Computed values

| Formula | Symmetry | System | Theory | Remark | Result |
|---|---|---|---|---|---|
| OH-covered monoclinic HfO2(-111) (2.3 terminal OH nm⁻², 2.3 bridging OH nm⁻²) | - | band of the C-C stretch of CH bonded to two C and Ru (mixed with the bend of CH bonded to two C and Ru; the higher in wavenumber of 2 such; 2 modes per cell) at the reacting site after the step O-H* + RuCp2 → O-Ru(C5H5)* + CpH, supercell cross-section 1.3 nm² | r2SCAN+rVV10 | not checked against measurements; the product may have lower forms | infrared intensity (per cell, field normal to the surface) 0.3 km/mol |
| reaction 3/4 ZrSi2(s) + SiHCl3(g) → 5/2 Si(s) + 3/4 ZrCl4(g) + 1/2 H2(g) | - | - | optB88-vdW//rev-vdW-DF2 | this method missed its lab check, putting depositions too far uphill | electronic reaction energy -0.73 eV; reaction free energy with each gas at 1 bar (200 °C) -0.90 eV; reaction free energy with each gas at 1 bar (300 °C) -0.93 eV; reaction free energy with each gas at 1 bar (400 °C) -0.96 eV |
| Mo (molybdenum) | Im-3m | cleavage along a (100) plane doped with Rh at Mo sites, 1 Rh per 4 primitive in-plane unit cells (planar density 2.52 × 10¹⁴ cm⁻²), electrically neutral cell, fracture plane between layers initially 1.58 Å apart | PBEsol on rescaled r2SCAN geometries | not checked against measurements; may be of another magnetic state | change in the rigid work of separation per Rh atom (from the pure crystal's) -1.80 eV; peak traction (in rigid separation, estimated at r2SCAN's peak opening) 38.6 GPa; relative change in the peak traction (from the pure crystal's, estimated at r2SCAN's peak opening) -8.6 % |
| Ge (germanium) | Fd-3m | aluminum impurity on a germanium site at a pure-edge Lomer dislocation, Burgers vector 1/2⟨110⟩, line along ⟨110⟩, glide plane (001), core structure: 5/7 ring, one defect per 16.1 Å of line | DFT (r2SCAN) | the crystal between the cell's cores is strongly sheared | distance from Al to its nearest atom (at the core, charge -1) 2.52 Å; Löwdin charge of Al (at the core, charge -1) 0.16 e; distance of its best site from the core's centre (charge -1) 2.9 Å; excess Voronoi volume of its best site in the clean core (charge -1) 22.3 % |
| bare In0.5Ga0.5As(110) | - | etch step *InF + HF(g) → *InF-F + H (on 1 As) (HF splitting its H-F bond; once the site has reacted with 1 HF), 1.46 nm² cell | RPBE//r2SCAN+rVV10 | not checked against measurements; other bonds change too; the alloy is an ordered stand-in; the product isn't quite the equation's | reaction energy (from the separated reactants to the product) -0.26 eV |
| one N atom on free-standing monolayer 1H-MoS2 with O in place of one S of the upper face | - | - | HSE06-D3(BJ) on r2SCAN+rVV10 geometries | barely checked against measurements | binding energy (at its deepest site, against the free atom, positive if bound) 1.19 eV |
| the aqueous cleavage of the Zr-O bond of ZrF3-OZr(OH)3 (a cluster model of ZrO2) by HF2⁻ | - | 3 further explicit waters, etchant at 1 mol/L, a path on which the metal first binds the new group | ωB97M-V/SMD//B3LYP-D4 | this method missed its lab check; includes the metal's uptake of water; the metal may hold too few waters; forms with a further bridge, which can be much lower, were left out | electronic energy of the second transition state relative to the separated reactants (Zr-F forms and Zr-O breaks) -192.5 kJ/mol |
| Zn/Hf co-substituted wurtzite GaN with cation-site fractions of 8.33% Zn and 8.33% Hf | - | film orientation (0001), +2% biaxial strain, single quasi-random Ga40Zn4Hf4N48 supercell, lowest unconstrained path located for switching 48 formula units | HSE06 on r2SCAN+rVV10 geometries | not checked against measurements; a harder search found a lower structure | switching barrier 93.0 meV per formula unit |